We ran PBEsol on a neutral oxygen self-interstitial in LaMnSbO6 (P312) (27-atom cell, from the pure elements) and found that its energy of formation is 1.19 eV.
We ran r2SCAN+SOC on a neutral bismuth self-interstitial in Pd3Bi2S2 (I2_13) (28-atom cell, from the pure elements) (remark: doubtful: it includes the strain energy of another functional's geometry) and found that its energy of formation is 2.98 eV.
When a neutral palladium vacancy in PdAu (Pmma) (32-atom cell, Au-rich) is calculated with PET-OMAD-S (machine-learned potential), the energy of formation is 1.04 eV.
When a neutral strontium self-interstitial in Sr3MoO6 (R-3) (40-atom cell, from the pure elements) is calculated with AM05 (remark: doubtful: it includes the strain energy of another functional's geometry), the energy of formation is 0.69 eV.
We ran r2SCAN on a neutral interstitial hydrogen atom in filled β-Mn-type Mo3Ni2N (24-atom cell, from the pure elements) and found that its energy of formation is 0.16 eV.
We ran r2SCAN on a neutral Ti-on-Si antisite (3-fold site) in ScCoTiSi2 (C2/m) (30-atom cell, from the pure elements) and found that its energy of formation is 2.39 eV.
We ran r2SCAN+D3(BJ) on a neutral arsenic self-interstitial in arsenic (As) (P-3m1) (36-atom cell, from the pure elements) and found that its energy of formation is 1.98 eV.
When neutral antisite antimony on the copper sublattice in EuCuSb (P6_3/mmc) (24-atom cell, from the pure elements) is calculated with r2SCAN, the energy of formation is 1.09 eV.
When a neutral Au vacancy (next to 2 Ag and 6 In) in Au2AgIn2 (Pmmn) (30-atom cell, from the pure elements) is calculated with HSE06 (remark: doubtful: it includes the strain energy of another functional's geometry), the energy of formation is 1.02 eV.
When a neutral magnesium vacancy in MgTi2Rh3 (P4/mmm) (24-atom cell, from the pure elements) is calculated with HSE06 (remark: doubtful: it includes the strain energy of another functional's geometry), the energy of formation is 2.31 eV.
When a neutral Co-on-Nb antisite in NbMoCo4 (R-3m) (36-atom cell, from the pure elements) is calculated with HSE06 (remark: doubtful: it includes the strain energy of another functional's geometry), the energy of formation is -1.40 eV.
We ran r2SCAN on a neutral interstitial argon atom in ZnNbF6 (P312) (24-atom cell, from the pure elements) and found that its energy of formation is 2.60 eV.
We ran r2SCAN+SOC on a neutral Ru vacancy (next to 6 Hf and 2 Nb) in Hf5NbRu6 (Immm) (24-atom cell, from the pure elements) (remark: doubtful: it includes the strain energy of another functional's geometry) and found that its energy of formation is 1.97 eV.
When a neutral phosphorus vacancy in AuGeP2 (I-42d) (32-atom cell, from the pure elements) is calculated with r2SCAN+D3(BJ) (remark: doubtful: it includes the strain energy of another functional's geometry), the energy of formation is 1.34 eV.
We ran AM05 on a neutral antimony self-interstitial in In2Ga3AlSb6 (Pm) (24-atom cell, from the pure elements) (remark: doubtful: it includes the strain energy of another functional's geometry) and found that its energy of formation is 2.46 eV.
When a neutral Ca interstitial in Ca3Mg3In8 (C2/m) (28-atom cell, from the pure elements) is calculated with optB88-vdW (remark: doubtful: it includes the strain energy of another functional's geometry), the energy of formation is 1.30 eV.